DFT results

- Sc2YN3 [No. 164]: r²SCAN average phonon frequency of the Y atoms 207 cm⁻¹, average phonon frequency of the Sc atoms 262 cm⁻¹, average phonon frequency of the N atoms 447 cm⁻¹
- RhYSr3O6 [No. 167]: r²SCAN average linear thermal expansion coefficient at room temperature 11.2 ppm/°C, mean coefficient of linear thermal expansion from 300 to 1000 K 12.4 ppm/°C, full-QHA average linear expansion coefficient α at room temperature 11.9 ppm/°C, mean Gruneisen coefficient γ(300 K) 1.59, isochoric temperature derivative of pressure at room temperature 3.8 MPa/K, volumetric expansion from zero-point vibrations relative to the static lattice 0.71 % of volume
- chalcopyrite SnMgSb2, 300 K: r2SCAN+rVV10 κL along a 7.8 W/mK, b-direction phonon thermal conductivity kph 7.8 W/mK, c-axis lattice thermal conductivity 7.9 W/mK
- Na2MoO6Se [No. 198]: r²SCAN electron Fröhlich coupling constant 11.2, Frohlich coupling strength for holes 17.4, average ħω_LO 50 meV
- B19 IrW: r²SCAN first-neighbor distance r(W–Ir) 2.72 angstrom
- V2Ca4O9 [No. 165], holes: HSE06 + SOC (remark: The holes are so heavy that they may hop rather than move in bands, which the calculation assumes) maximum PF/τ at room temperature 5.8 ×10¹⁰ W/(m K² s), maximum PF/τ at 600 K 5.7 ×10¹⁰ W/(m K² s), maximum PF/τ at 900 K 5.7 ×10¹⁰ W/(m K² s)
- BeZnTe2 [No. 31], holes: HSE06 + SOC thermopower S with 1e+18 carriers/cm³ at 900 K 568 uV/K, thermopower S with 1e+19 carriers/cm³ at 900 K 373 uV/K, thermopower S with 1e+20 carriers/cm³ at 900 K 199 uV/K, thermopower S with 1e+21 carriers/cm³ at 900 K 74 uV/K
- olivine-type magnesium thioaluminate, 300 K: r²SCAN grain-interior phonon thermal conductivity parallel to a at 100 nm grain size 2.5 W/mK, κL along b in a single 100 nm grain 4.1 W/mK, κL along c in a single 100 nm grain 4.9 W/mK